Simulation summary

We ran rev-vdW-DF2 on the reaction CH3CH2CH2* → CH3CHCH2* + H* on Ru(10-11) and found that its stretched C-H bond length in the TS geometry (bond breaking) is 1.51 angstrom, its magnitude of the imaginary frequency at the transition state in the rigid-slab approximation is 861 cm-1, its total net Bader charge of the adsorbed species in the TS geometry is -0.26 e and its ΔE_ZPE‡ for the forward reaction is -0.11 eV.